Calculated properties

Th3P4-type U$_3$Sb$_4$ by r2SCAN → ρ 10.04 g/cm3, E$_{hull}$ (compound itself excluded from the hull) 22 meV per atom, cohesive energy 4.43 eV per atom, density of states at the Fermi level 0.68 per eV per atom
rhombohedral NaZn$_4$As$_3$ (No. 166) by r2SCAN+rVV10 → ρ 5.33 g/cm3, E$_{hull}$ (compound itself excluded from the hull) -15 meV per atom, cohesive energy 2.47 eV per atom
hexagonal Rb$_2$ThSi$_3$O$_9$ (No. 176) by r2SCAN → ρ 4.25 g/cm3, E$_{hull}$ (compound itself excluded from the hull) -31 meV per atom, cohesive energy 6.25 eV per atom
triclinic NbOBr$_2$ (No. 2) by r2SCAN+rVV10 → ρ 4.89 g/cm3, E$_{hull}$ (compound itself excluded from the hull) -39 meV per atom, cohesive energy 4.92 eV per atom
monoclinic ordered CoZnGa$_{0.5}$Al$_{1.5}$ (No. 12) by PBE → ρ 5.40 g/cm3, E$_{hull}$ (compound itself excluded from the hull) 32 meV per atom, cohesive energy 3.45 eV per atom, density of states at the Fermi level 0.24 per eV per atom
hexagonal LaB$_2$N$_3$ (No. 193) by r2SCAN → ρ 4.85 g/cm3, E$_{hull}$ (compound itself excluded from the hull) 39 meV per atom, cohesive energy 6.58 eV per atom
orthorhombic CuSiNS (No. 29) by PBE → ρ 3.69 g/cm3, cohesive energy 4.69 eV per atom
orthorhombic Fe$_3$Al$_2$Si$_4$ (No. 63) by r2SCAN → ρ 5.06 g/cm3, E$_{hull}$ (compound itself excluded from the hull) 26 meV per atom, cohesive energy 4.68 eV per atom, density of states at the Fermi level 0.167 per eV per atom